DFT results

Q: What does r²SCAN give for Ga4SiGeTe2 (space group I-4)?
A: The volume is 26.2 Å³/atom.

Task: estimate the PET-OMAD-S (machine-learned potential) result for TiWAu (space group P-3m1).
Answer: volume 15.9 Å³/atom

Task: estimate the HISS+SOC result for Na$_{2}$ThSb$_{2}$ (space group P-3m1).
Answer: volume 31.6 Å³/atom

Task: estimate the SevenNet-0 (machine-learned potential) result for cesium dititanate (Cs$_{2}$Ti$_{2}$O$_{5}$) (space group C2/m).
Answer: volume 18.8 Å³/atom

Task: estimate the PBEsol result for La$_{6}$N$_{2}$Se$_{3}$S (space group C2).
Answer: volume 23.6 Å³/atom

Q: What does PBEsol give for AuCdGaTe$_{3}$ (space group P1) (remark: doubtful: it relaxed to a cell whose proportions differ from the given one's by over 8%)?
A: The volume is 31.1 Å³/atom.

Task: estimate the PBEsol result for Mg4Al (space group I4/m).
Answer: volume 21.1 Å³/atom

Task: estimate the MACE-MPA-0 (machine-learned potential) result for Y$_{4}$CuZn (space group P4/mmm).
Answer: volume 25.9 Å³/atom

Task: estimate the optB88-vdW result for Hf2ZrGa3 (space group Cmmm) (+2.25% biaxial strain in the (001) plane).
Answer: volume 18.9 Å³/atom

Task: estimate the MS-PBEl result for TaRhPt (space group Imm2).
Answer: volume 15.2 Å³/atom

Task: estimate the AM05 result for TiPd$_{2}$ (space group I4/mmm) (uniaxial [001] strain of -3%).
Answer: volume 14.7 Å³/atom

Q: What does PBEsol give for Ba$_{2}$HfS$_{4}$ (space group I4/mmm) (-0.75% (001) biaxial strain)?
A: The volume is 26.3 Å³/atom.

Task: estimate the PBEsol result for Co$_{2}$NiGe$_{2}$ (space group R3m) (uniaxial [11-20] strain of +1.6%).
Answer: volume 11.7 Å³/atom

Q: What does r²SCAN give for BeZn4SeTe4 (space group Imm2) (-0.75% biaxial strain in the (001) plane)?
A: The volume is 25.9 Å³/atom.

Q: What does PET-OMAD-S (machine-learned potential) give for LiAg$_{3}$I$_{4}$ (space group I-42m) (+1% (001) biaxial strain)?
A: The volume is 33.4 Å³/atom.

Task: estimate the LDA result for Al4SnSiS2 (space group I-4).
Answer: volume 22.4 Å³/atom